DFT-r2SCAN gives V_O near the a-Al2O3/a-InGa3Zn2O8 interface (5.1 Å into the amorphous Al2O3 from interface 2, total charge +1, reaction: H in the O vacancy → the vacancy + H on a nearby anion) (remark: one path at one site in one model; not checked against measurements) an energy barrier from the initial state to the transition state of 1.95 eV.
HISS gives an O vacancy near the interface of amorphous HfO2 on amorphous In3GaZn2O8 (1.4 Å into the amorphous HfO2 from interface 2, total charge +2, reaction: H in the O vacancy + H on a nearby anion → the vacancy + H2) (remark: one path at one site in one model; the H2 is bound to the site; an end point may not be fully relaxed; may include a change elsewhere in the stack; the path dips below its start; not checked against measurements) an energy barrier from the initial state to the transition state of 1.47 eV and a reaction energy (negative = exothermic) of 1.14 eV.
DFT-HSE06 predicts that V_O near the a-HfO2/a-In2O3 interface (0.7 Å into the amorphous HfO2 from interface 2, total charge +1, reaction: H in the O vacancy → the vacancy + H on a nearby anion) (remark: one path at one site in one model; may include a change elsewhere in the stack; not checked against measurements) has an energy barrier from the initial state to the transition state of 1.91 eV.
r2SCAN+rVV10 gives an O₂Si≡Si• centre near the SiO2/Si(111) interface (1.4 Å into the amorphous SiO2 from interface 1, total charge 0, reaction: Si• + H2 → Si-H + H) (remark: one path at one site in one model; the released atom ends up bonded, not free; an end point may not be fully relaxed; more than one step, with one saddle converged; the same calculation in HSE06 missed its lab check) an energy barrier from the initial state to the transition state of 0.54 eV.
DFT-HSE06 predicts that a regular Zn-O bond near the interface of amorphous HfO2 on amorphous InGaZn4O7 (1.9 Å into the amorphous InGaZn4O7 from interface 2, total charge 0, reaction: Zn-O + H2 → Zn-H + H-O) (remark: one path at one site in one model; may include a change elsewhere in the stack; not checked against measurements) has an energy barrier from the initial state to the transition state of 0.72 eV, a barrier height for the reverse reaction of 0.21 eV and a reaction energy (negative = exothermic) of 0.51 eV.
RPBE gives a near-interfacial V_O center in the SiO2 (amorphous)/β-Ga2O3(-201) stack (1.0 Å into the β-Ga2O3 from interface 1, total charge 0, reaction: the O vacancy + H2 → 2 H on its cations) (remark: one path at one site in one model; not checked against measurements) an energy barrier from the initial state to the transition state of 1.79 eV, a barrier height for the reverse reaction of 1.49 eV and a reaction energy (negative = exothermic) of 0.30 eV.
HISS predicts that an O vacancy near an interface of the HfO2/SiO2/Si(001) stack (1.6 Å into the amorphous HfO2 from interface 2, the first interface of SiO2 with HfO2, total charge +1, reaction: H in the O vacancy → the vacancy + H on a nearby anion) (remark: one path at one site in one model; not checked against measurements) has an energy barrier from the initial state to the transition state of 3.08 eV, a barrier height for the reverse reaction of 0.80 eV and a reaction energy (negative = exothermic) of 2.28 eV.
DFT-HSE06 gives a Si dangling bond (backed by two Ge and one Si) near the interface of HfO2/SiO2 on Si0.75Ge0.25(001) strained to Si (0.6 Å into the Si0.75Ge0.25 from interface 4, the lower (001) face of Si0.75Ge0.25 against SiO2, total charge -1, reaction: Si-H + H in a bond of the channel → bare Si + H2) (remark: one path at one site in one model; the bonds that change differ from those named; this method missed its lab check) an energy barrier from the initial state to the transition state of 1.07 eV, a barrier height for the reverse reaction of 0.38 eV and a reaction energy (negative = exothermic) of 0.69 eV.